Computed values

- (110) Al1 Cu1 surface (#123), 11.8 Å film: DFT-LDA mean density of states in a window of roughly ±0.2 eV centred on EF 0.352 states/eV per atom
- dinickel boride (Ni2B) (#140): DFT-LDA mean density of states in a window of roughly ±0.2 eV centred on EF 0.627 states/eV per atom
- D019 MgCd3 (P63/mmc), (0001) surface, 10.0 Å film: GGA-PBE (remark: doubtful) mean density of states in a window of roughly ±0.2 eV centred on EF 0.372 states/eV per atom
- (001) rock-salt hafnium(III) nitride surface (#225), 9.1 Å film: GGA-PBEsol mean density of states in a window of roughly ±0.2 eV centred on EF 0.437 states/eV per atom